Simulation summary

Task: estimate the PBEsol on r2SCAN geometries result for an Os_Al center in Al₃Nb (I4/mmm, No. 139) (lowest-energy inequivalent site) (remark: not checked against measurements).
Answer: dissolution energy of Os with elemental bulk Os and Al as reference states 1.62 eV

Task: estimate the r2SCAN on r2SCAN+rVV10 geometries result for one N2 molecule in amorphous-phase Ta₃N₅ (most stable location in one simulation box, center-to-nearest-atom distance in undisturbed glass: 2.24 Å, shortest contact: N···Ta 2.20 Å) (remark: not checked against measurements; a learned potential made the glass; bonds of the glass change; for the intact gas, which may also react with the glass).
Answer: binding energy of the dissolved species in the host (free gas as zero, negative if bound) 1.80 eV

Q: What does DD-PBE0 on r2SCAN geometries give for an excess Ti atom in non-crystalline HfAl₂O₅ (defect charge +3, EF at mid-gap, mean over cells (lowest-energy site in each)) (remark: not checked against measurements; a learned potential made the glass; the glass settled further in some cells)?
A: The E_sol (ref. free Ti atom) is -8.15 eV.

Task: estimate the PBEsol on r2SCAN geometries result for an Ir_Si center in Ti₅Si₃ (P6₃/mcm, No. 193) (chemical-potential range limited by precipitation of the pure elements or by vacancies forming spontaneously, without other compounds as competing phases) (remark: not checked against measurements).
Answer: solution energy of Ir under Ti-rich conditions, relative to bulk Ir -1.22 eV and solution energy of Ir under Si-rich conditions, relative to bulk Ir 1.02 eV